DFT results

With optB88-vdW//r²SCAN+rVV10, we obtain for bis(ethylbenzene)molybdenum adsorbed on a full inhibitor layer of (dimethylamino)trimethylsilane (bound by SiMe3(NMe2) + H* → SiC3H9* + C2H7N; 2.8 per nm²) on amorphous SiO$_2$ with 4.1 OH/nm² (surface cell area 1.45 nm²) (remark: not checked against measurements; one patch of a glass that a learned potential made; the slab has a lower form) an E$_{ads}$ of the molecule (negative = bound) of -0.97 eV.

Calculations on adsorbed CoI on Al/Co-terminated CoAl(110) with rev-vdW-DF2 (remark: this method missed its lab check; the program warned about an electronic state) yield a formation energy relative to Co(s), HI(g) and H$_2$(g) of -0.95 eV.

Calculations on AlH$_2$F adsorbed on the Mo (110) facet with detailed balance with unit sticking on rev-vdW-DF2 (remark: this method missed its lab check on binding energies; some starts fell apart, so it may be short-lived) yield a log10(k$_{des}$/s⁻¹) at 200 °C of -14.7, a log10(k$_{des}$/s⁻¹) at 300 °C of -9.3 and a log10(k$_{des}$/s⁻¹) at 400 °C of -5.5.

With r²SCAN+rVV10, we obtain for the reaction HCl(g) → Cl(surface) + 1/2 H2(g) on initially bare Al(111), after adsorbing 7.3 Cl per nm² (0.83 nm² cell) (remark: this method missed its lab check; a rebuilt layer, which a real surface needn't reach) an average ΔE of reaction over the coverage range from zero to the present coverage of -1.39 eV.

With ωB97M-V//r²SCAN+rVV10, we obtain for the etch step (*Si)2SiCl2 + HCl(g) → (*Si)SiCl3 + *SiH (HCl breaking the Si-Si back bond; once the site has reacted with 1 HCl) on Si(111) with one H on each top Si atom (1.15 nm² supercell) (remark: not checked against measurements) an initial-state adsorption energy E$_{ads}$ (negative values indicate binding) of -0.20 eV and an energy change from the separated reactants to the product of -0.55 eV.

With r²SCAN+rVV10, we obtain for the reaction SiHCl3(g) → SiHCl2* + Cl* (dissociative adsorption) at two neighbouring top atoms (bare C and bare C) on 4H-SiC(000-1) with H on all other sites (0.98 nm² supercell) (remark: not checked against measurements) a binding energy before reaction (negative if bound) of -0.39 eV and an energy change on going from the separated reactants to the product of -2.72 eV.

Calculations on gaseous TiI3 (10 Pa in a N$_2$ background of 100 Pa) with unimolecular rate theory on r²SCAN-D4//PBE0-D3(BJ) (remark: the same calculation in ωB97M-V missed its lab check on main-group rates) yield a common logarithm of the upper bound to the total one-step unimolecular thermal decomposition rate in s⁻¹ at 100 °C of -27.4, a common logarithm of the upper bound to the total one-step unimolecular thermal decomposition rate in s⁻¹ at 200 °C of -19.0, a common logarithm of the upper bound to the total one-step unimolecular thermal decomposition rate in s⁻¹ at 300 °C of -13.7 and a common logarithm of the upper bound to the total one-step unimolecular thermal decomposition rate in s⁻¹ at 400 °C of -10.0.

With optB88-vdW//rev-vdW-DF2, we obtain for adsorbed AlHF$_2$ on Al/Ir-terminated IrAl(110) (remark: the same calculation in rev-vdW-DF2 missed its lab check on binding energies; a bond is so stretched that an adsorbate may be little more than its pieces) a harmonic-oscillator adsorption free energy at 10 Pa, 200 °C of -1.67 eV, a harmonic-oscillator adsorption free energy at 10 Pa, 300 °C of -1.41 eV and a harmonic-oscillator adsorption free energy at 10 Pa, 400 °C of -1.15 eV.

Calculations on Cu(H2O)4+ = Cu(OH)(H2O) + 2 H2O + H+ (aqueous) with ωB97M-V/SMD//B3LYP-D4 with 12 explicit outer waters (remark: this method missed its lab check; the method's mean absolute error on like measurements is 1.6 log units) yield a pK_a at 25 °C of 8.2 and a ΔG° of reaction at 25 °C of 46.8 kJ mol⁻¹.

Calculations on an O atom (bonded to 1 In, 1 Ga and 1 Zn; 3.73 Å from the defect) at an O vacancy holding one H (charge -1; as H on metal; the missing O was bonded to 3 In; nearest metals In at 1.6 Å, In at 2.1 Å, In at 2.2 Å, Ga at 2.9 Å and Ga at 3.5 Å) in amorphous InGaZnO$_4$ quenched at 3 K/ps with LAK on r²SCAN geometries (remark: such values missed their lab check; a learned potential made the glass; metals trap two of the electrons, and in HSE06 such forms are almost never as stable as charge +1) yield a ¹⁷O C_Q of -4.09 MHz.

With rev-vdW-DF2 on r²SCAN+rVV10 geometries, we obtain for the reaction Si-CH3 + H2O → Si-OH + CH4 of one molecule with one Si-CH3 bond in methyl-terminated OSG (SiCOH) with Me/Si = 1.0 (Si$_{22}$C$_{22}$O$_{33}$H$_{66}$ cell) (a single typical 1.84 Å bond between the attacked Si (bound to 3 O, 1 C) and the leaving C (bound to 3 H, 1 Si, angles to the bond 111°, 111°, 111°)) (remark: barely checked against measurements; the glass is a bond-switching model; probably about 0.2 eV too low, to judge by coupled cluster on molecules) an energy of the transition state with respect to the separated reactants (free molecule and glass) of 1.74 eV and a reaction barrier measured from the molecule's most stable state beside the bond of 2.27 eV.

With HSE06, we obtain for interstitial O in bixbyite In2O3 (Ia-3) (charge -1, spin 1/2, about C1 symmetry, nucleus: In with 7 O at 2.14 to 2.38 Å, 2.38 Å from the atom with the most spin) (remark: this charge is never the stable one) an indium-115 quadrupole coupling constant eQV_zz/h of 166 MHz, an electric field gradient asymmetry parameter of 0.53, a local spin population from Voronoi analysis of 0.001 electrons, an integrated s spin density inside the atomic PAW sphere of -0.006 electrons, an integrated p spin density inside the atomic PAW sphere of -0.002 electrons and a d-orbital spin population in the atom's PAW sphere of 0.006 electrons.

With r²SCAN, we obtain for F replacing O (FO) in B-Ta$_2$O$_5$ (site 8f (2 × Ta, mean bond length 1.92 Å)) a Bader charge of the F atom in charge state +1 of -0.75 e.

With RPBE on r²SCAN geometries, we obtain for amorphous Ru$_{80}$P$_{20}$ with one added Al atom (geometry-optimized from the largest cavities, site average) (remark: not checked against measurements; a learned potential made the glass) a solution energy with bulk aluminum as the reference state of -0.57 eV.

With r²SCAN on r²SCAN+rVV10 geometries, we obtain for Zn in place of Al at the 180° domain wall on (21-30) in wurtzite AlN (an IDB* with a kink every 2½ cells, whose step moves those kinks, charge -1, one defect per 82 Å² of wall) (remark: not checked against measurements) an E$_b$ of the pristine domain wall (same wall area) of 1.027 eV.

With PBEsol on r²SCAN+rVV10 geometries, we obtain for an isolated slab with 5 metal-atom layers built from bulk P42/nmc HfO$_2$ in the (101) orientation (indexed with a = 3.6 Å, b = 3.6 Å, c = 5.2 Å, coverage of 4 H$_2$O per 45 Å² on each surface) (remark: not checked against measurements; it may have no barrier to the lower form; only metastable) a ΔE vs. bulk m-phase (P21/c) and free H$_2$O at 0 K of 4.4 meV per cation.

With rev-vdW-DF2, we obtain for the reaction dmap* + O* → CH3N(CH2)CH2CH(CH3)O* + OH* on Ni(111) (dmap: 1-dimethylamino-2-propoxide) (remark: this method missed its lab check) an E$_a$ relative to separately adsorbed reactants of 1.46 eV.

Calculations on the initial uptake of MoCl5 after the inhibitor 3-hexyne (100 Pa; a full layer wherever it stays) on bare Mo(110) versus amorphous TiO2 with 4.1 OH per nm² (precursor at 10 Pa) with transition-state theory on rev-vdW-DF2//r²SCAN+rVV10 (no better than guessing on published processes) (remark: this method missed its lab check on sticking probabilities; first steps on ideal surfaces, not a film's selectivity; one patch of a glass that a learned potential made; the limits are for a further step that takes 1 s or no time; this approach missed its lab check on selectivity; uptake on Mo(110) is rough; uptake on TiO2 is rough) yield a lower bound on log10(r$_{uptake}$ on Mo(110) / r$_{uptake}$ on TiO$_2$) at 250 °C of -2.7, a lower bound on log10(r$_{uptake}$ on Mo(110) / r$_{uptake}$ on TiO$_2$) at 400 °C of -6.3, a lower bound on log10(r$_{uptake}$ on Mo(110) / r$_{uptake}$ on TiO$_2$) at 550 °C of -8.3, an orders of magnitude by which uptake on Mo(110) is faster than on TiO$_2$ at 250 °C, upper limit of 0.1, an orders of magnitude by which uptake on Mo(110) is faster than on TiO$_2$ at 400 °C, upper limit of 0.4 and an orders of magnitude by which uptake on Mo(110) is faster than on TiO$_2$ at 550 °C, upper limit of 0.5.

Calculations on a surface O atom (bonded to H and Al, and to Si of the adsorbate; 0.1 Å below the adsorbate-free surface's top heavy atom) beside intact adsorbed SiCl2 on amorphous Al2O3 with 7.2 OH per nm² (coverage 0.90 per nm²) with r²SCAN on r²SCAN+rVV10 geometries (remark: one small patch, and a learned potential made the glass; the surface is metastable, as it has a lower form; at best metastable, as a reacted form is lower; a bond of the surface opens) yield a Bader atomic charge q(O) in the electronic ground state of -1.51 e and a Bader atomic charge q(O) in the core-hole final state, hole charge counted of -1.09 e.

Calculations on the reaction In(OH)$_2$(g) → In(OH)(g) + OH(g) with ωB97M-V//ωB97X-D3(BJ) (remark: not checked against measurements) yield a BDE(0 K) of 1.72 eV.

Calculations on polar orthorhombic (Pca21) ZrO2 with Er on 6.25% of the cation sites and compensating vacancies on 1.56% of the O sites (stress-free, one quasi-random Zr30Er2O63 cell, single domain, axis 1 the long one and 3 along the polarization as counted from fluorite) with LDA (remark: not checked against measurements) yield an elastic stiffness coefficient c11 (Voigt notation) of 382 GPa, an elastic stiffness coefficient c22 (Voigt notation) of 382 GPa, an elastic stiffness coefficient c33 (Voigt notation) of 372 GPa, an elastic stiffness coefficient c23 (Voigt notation) of 133 GPa, an elastic stiffness coefficient c13 (Voigt notation) of 131 GPa and an elastic stiffness coefficient c12 (Voigt notation) of 164 GPa.

With r²SCAN-D4//ωB97X-D3(BJ), we obtain for gaseous ZnCl(NC4H8) (name: chloro(pyrrolidino)zinc) (remark: not checked against measurements) a vertical ionization energy of 7.78 eV, an adiabatic ionization energy of 7.37 eV, an adiabatic electron affinity E$_{ea}$ of 0.72 eV and a negative-ion vertical detachment energy of 1.94 eV.

Calculations on the aqueous cleavage of the Si-N bond of Si(OH)2-NH in the ring Si(OH)2NH(SiH2NH) (a cluster model of silicon nitride) by water (+3 explicit H2O, pure H2O, associative) with ωB97M-V/C-PCM//B3LYP-D4 (remark: this method missed its lab check; ωB97M-V's Si-N barriers are far below those from measured etch rates) yield a ΔG‡ at 25 °C (maximum rise in G from the reactants or any prior minimum) of 46.3 kJ mol⁻¹ and a log10 of the pseudo-first-order Eyring rate constant per bond in s⁻¹ at 25 °C in pure water of 4.7.

With r²SCAN on HSE06 geometries, we obtain for the B–P complex (BSi–PSi) in β-Si$_3$N$_4$ (charge -1, spin 1/2, about C1 symmetry, nucleus: Si with 4 N at 1.73 to 1.74 Å, 4.89 Å from the atom with the most spin) (remark: this charge is never the stable one; the isotropic part lacks core polarization) an A$_{iso}$(²⁹Si) of -36.0 MHz and a ²⁹Si anisotropic HFCC A$_{aniso}$ (A∥ = A$_{iso}$ + 2A_aniso) of -1.90 MHz.

With ωB97M-V//ωB97X-D3(BJ), we obtain for gaseous TeH(tBu) (name: (tert-butyl)hydridotellurium) a Te-centred 5p character of the orbital holding the additional electron in the fragmented anion of 94 %, a C-centred 2p character of the orbital holding the additional electron in the fragmented anion of 4 % and a r.m.s. radius of the captured electron's orbital in the anion after dissociation of 1.9 Å.

With r²SCAN, we obtain for TiN (Fm-3m) (hydrostatic tensile loading) (remark: run without spin, though a magnetic state lies lower at the highest stress) a hydrostatic tensile stress at a mean linear strain of 0.8% of 6.74 GPa, a hydrostatic tensile stress at a mean linear strain of 2% of 15.5 GPa and a hydrostatic tensile stress at a mean linear strain of 4% of 27.1 GPa.

With r²SCAN, we obtain for extra H atom at an interstitial site near the amorphous HfO$_2$/amorphous SiO$_2$ interface (depth of 0.4 Å in amorphous SiO$_2$ from interface 2, 1 O neighbor(s) in charge state +1, 1 Si neighbor(s) in charge state -1, E$_F$ = E$_{VBM}$ of a-HfO$_2$, referenced to molecular H$_2$) (remark: one site in one model; the H stays a proton, with its electrons on the stack's own atoms; not checked against measurements) a formation energy (q = 0) of 1.76 eV.

With scalar-relativistic ωB97M-V, we obtain for an isolated pair of neutral Mo and Ir atoms (lowest electronic state found, spin-unrestricted) (remark: unlike r2SCAN's) a N↑ − N↓ at 0.35 Å separation of 3 and a N↑ − N↓ at 0.45 Å separation of 5.

Calculations on the gas-phase dissociative electron attachment e⁻ + SiMe2Br → SiMeBr + CH3⁻ with r²SCAN-D4//ωB97X-D3(BJ) (remark: not checked against measurements) yield a 0 K thermochemical threshold energy of 2.63 eV.

Calculations on electron ionization of gaseous C$_2$H$_3$F with neutral loss of CHF to leave CH$_2$⁺ and 2 free electrons (parent molecule: fluoroethylene) with CCSD(T)//ωB97X-D3(BJ) yield a 0 K thermochemical threshold energy of 17.23 eV.

Calculations on Cl replacing O (ClO) in tetragonal perovskite PbTiO$_3$ (1b site, CN = 1 (Ti), d$_{avg}$ = 1.76 Å) with HSE06 (remark: a further charge may be stable; this method missed its lab check) yield a highest thermodynamically stable charge state of 1 e and a lowest stable charge state q of 0.00 e.

With ωB97M-V//ωB97X-D3(BJ), we obtain for the COBr⁺ + Br + 2e⁻ channel in electron ionization of gaseous COBr$_2$ (remark: not checked against measurements) a 0 K thermochemical threshold energy of 10.61 eV.